DFT results

Task: estimate the HSE result for the Al_{Si}–B_{Si} pair in 4H-silicon carbide (charge-state-specific ground-state geometry) (remark: not checked against measurements).
Answer: ΔE^f (q = 0, hydrostatic, ΔV/V_0 = -1.5%) -6 meV, ΔE^f (q = 0, hydrostatic, ΔV/V_0 = +1.5%) -3 meV, formation energy at +2% (001) biaxial strain relative to the unstrained crystal, q = 0 -74 meV, strain-induced shift in formation energy for the lowest-energy defect orientation, uniaxial stress along [100], -1% strain, q = 0 -20 meV and strain-induced shift in formation energy for the lowest-energy defect orientation, uniaxial stress along [100], +1% strain, q = 0 -4 meV

Task: estimate the HISS result for a N_{O} center in ordered Hf0.5Zr0.5O2 (Pc) (2Hf+1Zr-coordinated O site (mean 2.11 Å), net spin polarization 1 μB in the 0 charge state and 0 μB in the -1 charge state, -1 state taken in its metastable configuration) (remark: one charge is never the lowest (negative U); such values missed their lab check).
Answer: luminescence band width at 0 K for capture of an electron by the defect with charge 0 0.55 eV

Task: estimate the HSE06 on r2SCAN geometries result for an In atom (bonded to 6 O; 3.46 Å from the defect) at an O vacancy holding two H (charge +2; as one H on metal and a hydroxyl; the missing O was bonded to 2 In and 1 Ga; nearest metals In at 2.0 Å, In at 2.1 Å, Ga at 2.8 Å, Ga at 3.0 Å and Ga at 3.4 Å) in amorphous mixed oxide of indium, gallium and zinc in the atomic proportions 3:2:1 (remark: such values missed their lab check, which had only other elements; a learned potential made the glass).
Answer: ¹¹⁵In NQCC (C_Q) -236 MHz

Task: estimate the optB88-vdW result for MoS2 (molybdenum disulfide) (P63/mmc) (2H, uniaxial tensile stress along [10-10]).
Answer: true stress at 30% elongation 23.4 GPa

Task: estimate the optB88-vdW on rev-vdW-DF2 geometries result for an ordered monolayer of C6H6O (R-OH → RO* + ½ H2, R = phenyl) on bare Cu(100) (4.51 molecules per nm², 2 per cell) (remark: not checked against measurements).
Answer: energy change per molecule on reaction of the gas with the uncoated surface (negative if energy is released) -0.96 eV

Task: estimate the r2SCAN+rVV10 result for the antipolar Pbca phase of Hf0.5Zr0.5O2 with Zn substituted on 3.12% of the cation sites and 1.56% of the O sites vacant for charge compensation (-2% biaxial strain relative to the polar phase's (001) plane, lowest-energy orientation for this phase, one Zr16Hf15ZnO63 SQS cell) (remark: not checked against measurements).
Answer: smallest of the three pseudocubic lattice parameters 4.937 Å, intermediate pseudocubic lattice parameter 5.138 Å and pseudocubic long-axis length 5.243 Å

Q: What does RPBE//r2SCAN+rVV10 give for the removal of one surface atom as H2O(g) on tetragonal SrTiO3(001), SrO-ended, hydroxylated and restructured, bearing OH bridged between two Sr as well as lattice OH, with 1.7 HF nm⁻² adsorbed (A = 1.21 nm² per surface cell) (remark: not checked against measurements; an upper bound)?
A: The removal energy of the most easily removed site found, with surface species providing any ligands is 0.59 eV.

Task: estimate the r2SCAN+rVV10 result for the 8-formula-unit perovskite SrZrO3 cell containing 2 Sc in place of Zr and 1 vacant O site (cell relaxed to zero stress, most favorable configuration found, in space group Pm, pseudocubic coordinate system with a ≤ b ≤ c) (remark: this method missed its lab check).
Answer: wavenumber of the soft transverse optical phonon polarised along a 205 cm⁻¹, ω_soft (E ∥ b) 236 cm⁻¹, soft-mode frequency along the c axis 221 cm⁻¹, soft-mode dielectric strength normalised to the sum over all polar phonons (E ∥ a) 0.18, soft-mode dielectric strength normalised to the sum over all polar phonons (E ∥ b) 0.14 and c-axis soft-mode contribution normalized to the c-axis ionic dielectric constant 0.17

Task: estimate the r2SCAN+rVV10 result for a Cl atom (bonded to In, and to Ir of the surface; one of 2 alike) of intact adsorbed InCl3 on (111) surface of iridium with 25% of its fcc hollows occupied by oxygen in a 2×2 superstructure (θ = 0.98 nm⁻²) (remark: partly dissociated, with a bond stretched by over 18%).
Answer: bond distance R(Cl–In) 2.78 Å, Cl–Ir bond length to the surface 2.38 Å and perpendicular height above the outermost heavy atom of the adsorbate-free substrate 1.2 Å

Q: What does transition-state theory on HSE06-D3(BJ)//r2SCAN+rVV10 with a ωB97M-V cluster correction give for the etch step (*O)2SiF2 + HF(g) + iPrOH(g) → (*O)SiF3 + *OH + CH3(CH(CH3)(OH))(g) (HF breaking the Si-O back bond, with iPrOH as the proton's relay; once the site has reacted with 1 HF) on amorphous SiO2 with 4.1 OH per nm² (at the Si that starts bonded to F at 1.57, F at 1.58, O at 1.60 and O at 1.61 Å, whose 1.61 Å bond breaks, 1.45 nm² cell) (remark: r2SCAN+rVV10 missed its lab check on barriers; one patch of a glass that a learned potential made; one site of one small amorphous model; the products lie above the transition state; the surface is metastable, as it has a lower form)?
A: The log10 of the forward rate constant (s⁻¹) at 25 °C, starting from the adsorbed reactant is 2.8, the log10 of the forward rate constant (s⁻¹) at 250 °C, starting from the adsorbed reactant is 7.1 and the log10 of the forward rate constant (s⁻¹) at 600 °C, starting from the adsorbed reactant is 9.4.

Task: estimate the optB88-vdW on rev-vdW-DF2 geometries result for an ordered monolayer of the alcohol C8H18O (R-OH → RO* + ½ H2, R = octyl) on clean Al(111) (remark: this kind of calculation missed its lab check).
Answer: grafting density giving the lowest per-molecule energy (of 3.63, 4.15 and 4.84) 3.63 molecules/nm²

Q: What does HSE give for V_O near the SiO2/GaN interface on the polar faces of GaN (6.1 Å into the amorphous SiO2 from interface 1, the Ga face, (0001), of GaN against SiO2, total charge 0, reaction: Si-Si + a free H atom → Si• + H-Si, or a bridge of H) (remark: one path at one site in one model; the start is hardly a minimum; not checked against measurements)?
A: The initial-state energy relative to the neutral site and a free H atom is 0.07 eV.

Q: What does HISS give for a Ti_{B} center in zinc-blende boron nitride (total magnetic moment 1 μB for q = 0 and 2 μB for q = -1) (remark: such barriers missed their lab check, and real ones can be far lower)?
A: The classical barrier to electron trapping by the defect in charge state 0, from configuration-coordinate curves is 0.06 eV and the Marcus-theory energy barrier to electron capture, initial charge 0 is 0.06 eV.

Task: estimate the r2SCAN+rVV10 result for the reaction Zr-O + NH3 → Zr-NH2 + H-O of one molecule with one Zr-O bond in a-ZrSiO4 (for one 1.99 Å Zr–O linkage taken as typical, its attacked Zr starting with 6 bonds to O and its outgoing O with 3 to Zr at 107° and 119° to the linkage, once the molecule has reacted) (remark: a learned potential made the glass; other bonds change too; the attacked bond doesn't fully break).
Answer: Zr···O separation of the attacked centre and the leaving atom 2.23 Å, r(Zr_attacked–N_molecule) 2.22 Å, d(N_molecule–H_transferred) 2.57 Å and O(leaving)–H(transferred) distance 1.01 Å

Task: estimate the r²SCAN result for an O atom (neighbours Zn at 1.89 Å (which has 3 O), Zn at 1.89 Å (4 O), In at 2.11 Å (4 O); 4.36 Å from the defect) at an O vacancy holding one H (charge 0; as H on metal; the missing O was bonded to 3 In; nearest metals In at 2.2 Å, In at 2.3 Å, In at 2.4 Å, Zn at 3.2 Å and In at 3.7 Å) in a-InGaZnO4 (low density, 4.75 g/cc) (remark: not checked against measurements; a learned potential made the glass; it may ionize in a larger cell; this form is never the stable one in HSE06).
Answer: one-third of the trace of the ¹⁷O hyperfine tensor -33.9 MHz, smallest-magnitude ¹⁷O A-tensor principal component -26.6 MHz, ¹⁷O hyperfine principal value (intermediate in magnitude) -26.8 MHz and largest-magnitude principal component of the oxygen-17 hyperfine interaction -48.2 MHz

Task: estimate the r2SCAN + T-matrix result for a S_{O} center in rutile germanium dioxide (charge state q = 0) (remark: not checked against measurements).
Answer: lowest resonant phonon-scattering frequency, sharp or broad, from the scattering phase shifts 3.1 THz

Task: estimate the r2SCAN+rVV10 with HSE06 band edges result for a Rh_{Ge} center in ordered GeSe0.25S0.75 (P-1) (ordered alloy, 2i site, 2 S + 1 Se nearest neighbours at a mean 2.48 Å, under the growth conditions most favourable to the defect, Δμ_Rh = -1.61 eV, Δμ_Ge = 0 eV) (remark: not checked against measurements).
Answer: defect formation energy at the valence band maximum (q = -2) 3.83 eV

Task: estimate the optB88-vdW//rev-vdW-DF2 result for CH2CCH2* → CH2CCH* + H* on Co(0001) (remark: not checked against measurements; the program warned about an electronic state).
Answer: surface reaction energy ΔE, each adsorbate in its own cell -0.64 eV

Q: What does RPBE on r2SCAN geometries give for Sc diffusion via vacancies in TiC (titanium carbide) (Fm-3m) (on the Ti sublattice, in a pair with one Ti vacancy) (remark: the same calculation in r2SCAN missed its lab check; an upper bound; a lower path may be missing)?
A: The Q at fixed vacancy concentration is 5.60 eV.

Q: What does DD-RSH-CAM give for a Pd_{i} center in normal spinel magnesium aluminate (remark: a lower state may be missing; this method missed its lab check on levels)?
A: The zero-phonon line for electron capture in charge state +2 is 4.92 eV, the Franck–Condon shift for electron capture at charge +2 is 1.56 eV, the avg. phonon energy (e⁻ capture at q = +2) is 82 meV, the classical energy barrier to non-radiative electron capture by the defect in charge state +2 is 1.80 eV, the PL peak position for radiative electron capture by the +2 charge state is 3.36 eV and the luminescence band width at 300 K for capture of an electron by the defect with charge +2 is 0.88 eV.

Task: estimate the r2SCAN with a full core hole result for the O atom (of those within 4 Å) whose 1s level changes most at an O vacancy (charge +2) in non-crystalline In-Ga oxide of metal composition In:Ga = 3:1 (remark: such values missed their lab check; a learned potential made the glass; some sites aren't minima in HSE06; some sites include a lasting rearrangement of the glass).
Answer: standard deviation (1σ) of the O K-edge absorption centroid shift over 35 sites 0.26 eV, shift in the centre of gravity of the O K-edge absorption with respect to the same atom in the absence of the defect, mean across the 7 sites with 2 In and 1 Ga bonded neighbours 0.02 eV, shift in the centre of gravity of the O K-edge absorption with respect to the same atom in the absence of the defect, mean across the 6 sites with 2 In and 2 Ga bonded neighbours -0.18 eV, ΔE_centroid(O K-edge), defect minus pristine at the same atom, mean of 6 sites bonded to 3 In 0.06 eV, shift in the centre of gravity of the O K-edge absorption with respect to the same atom in the absence of the defect, mean across the 6 sites with 3 In and 1 Ga bonded neighbours -0.25 eV and ΔE_centroid(O K-edge), defect minus pristine at the same atom, mean of 8 sites bonded to 4 In -0.20 eV

Q: What does r2SCAN+rVV10 give for a shorted capacitor of wurtzite Al0.67Sc0.33N (0001) on Pt(111) and under Hf-ended HfN(111) (8 cation planes thick, ordered alloy with zigzag chains of the rarer cation, fcc Pt and rock-salt HfN strained to fit the film, abrupt single-domain model, polarized away from the top interface) (remark: the same calculation in HSE06 missed its lab check)?
A: The electron injection barrier at the electrode from which the polarization points away is 0.90 eV, the electron SBH at the interface on the head side of the polarization vector is 2.25 eV, the hole injection barrier at the electrode from which the polarization points away is 2.50 eV and the hole SBH at the interface on the head side of the polarization vector is 1.15 eV.

Task: estimate the r2SCAN+rVV10 result for the band of the rock of CH3 bonded to three Mo (mixed with the torsion of CH3 bonded to three Mo; the lower in wavenumber of 2 such; one mode per cell) at the reacting site after the step AlMe3 → AlMe2* + Me* on clean Mo(110) (A_cell = 1.1 nm²) (remark: the product may have lower forms).
Answer: relative weight of the specified vibration in the band 68 %

Task: estimate the r2SCAN+rVV10 with PBEsol's Born charges and ε∞ result for a rutile TiO2 supercell (16 formula units) containing 1 interstitial H plus 1 B substituting for Ti (lowest in energy of the configurations sampled, zero-stress P1 structure, undistorted rutile axes a ≤ b, monodomain at 0 K with strain held fixed) (remark: this method missed its lab check; the rutile cell can't hold a distortion that may lower it; the cell is polar, so this may be a frozen ferroelectric's response; undoped rutile TiO2 comes out much too soft).
Answer: smallest eigenvalue of the static dielectric tensor 111, intermediate principal value of the static permittivity tensor 133 and static relative permittivity ε_r (maximum principal value) 175

Task: estimate the r²SCAN result for a Zn atom (bonded to 3 O; to 4 O without the defect; 3.94 Å from the defect) at interstitial H (charge -1; as a hydroxyl; nearest metals Ga at 2.5 Å, Zn at 2.6 Å, Zn at 2.7 Å, Zn at 2.8 Å and Ga at 2.8 Å) in amorphous Ga-Zn oxide (Ga:Zn = 1:2) (remark: not checked against measurements; a learned potential made the glass; metals trap two of the electrons, and in HSE06 such forms are almost never as stable as charge +1; without the cell's charged background, about 0.2 eV higher per unit of positive charge; with the core hole its sign may differ).
Answer: Zn 1s binding energy shift in the initial-state approximation, relative to the Zn mean in the pristine film 0.52 eV and initial-state Zn 1s core-level shift (CLS) from the same atom's binding energy in the pristine structure 0.17 eV

Task: estimate the r2SCAN on HSE06 geometries result for the B_{Si}–P_{Si} pair in HfSiO4 (hafnium silicate) (I41/amd) (charge -1, spin 1/2, about C1 symmetry, nucleus: P with 4 O at 1.60 to 1.68 Å, part of the defect and with the most spin) (remark: this charge is never the stable one).
Answer: ∫(ρ↑ − ρ↓) dV over the atom's Voronoi cell 0.478 electrons

Q: What does HSE give for an As vacancy with 2 added F near the interface of Al2O3 on As-terminated GaAs(001) (top interface Al2O3/GaAs(001) with As termination, no. 1, 0.7 Å on the GaAs side) (remark: one site in one model)?
A: The net spin moment, q = -1 is 0.00 Bohr magnetons.

Q: What does HSE06 ΔSCF on r2SCAN+rVV10 geometries give for a surface In atom (bonded to 3 P, and to N of the adsorbate; 0.1 Å below the adsorbate-free surface's top heavy atom) beside the adsorbed product of the step NH3 → NH2* + H* (NH3 dissociates at a bond to H) on clean (110) surface of InP (θ = 0.68 nm⁻²) (remark: its lab check passed, but had no case like this; the product may have lower forms)?
A: The In 3d5/2 relative binding energy (substrate line set to zero) is -0.35 eV.

Task: estimate the r²SCAN result for Ni solute atom at the Σ3 (112) symmetric tilt grain boundary about [1-10] in fcc Rh (on the Rh site under the strongest compression, 1 solute/0.71 nm²) (remark: this method missed its lab check).
Answer: ΔE_seg (bulk Rh substitutional reference, negative = exothermic segregation) -0.01 eV

Q: What does r2SCAN-D4//rev-vdW-DF2 give for solid C7H20BNOSi (SMILES [BH3-][N+]1([Si](C)(C)C)CCOCC1) (molecular solid crystallizing in P21/c, primitive cell containing 4 formula units) (remark: the same calculation in rev-vdW-DF2 missed its lab check on differences between like compounds)?
A: The electronic sublimation energy (no vibrational corrections) is 96.5 kJ/mol, the molar sublimation enthalpy Δ_subH_m(298 K) is 91.1 kJ/mol and the D4 contribution to ΔE_sub (static) is 48.2 kJ/mol.

Task: estimate the rev-vdW-DF2//r2SCAN+rVV10 result for a neutral Y atom on Al's site in bare AlN(10-10) (lateral cell area of 1.23 nm²) (remark: r2SCAN+rVV10 missed its lab check).
Answer: ΔE_seg(L6→L1, the top layer), negative for favourable segregation -2.28 eV, 6th-to-2nd-layer segregation energy, negative when segregation is favoured -0.37 eV and layer-6-to-layer-4 segregation energy, negative values favour segregation -0.07 eV

Q: What does PBE0-D3(BJ)//ωB97X-D3(BJ) give for the gas-phase dissociative ionization e⁻ + CoCp(CO)(SMe2) → Co(CO)(SMe2)⁺ + Cp + 2 e⁻ (remark: not checked against measurements; a ground state's spin is unsure)?
A: The 0 K thermochemical threshold energy is 8.74 eV.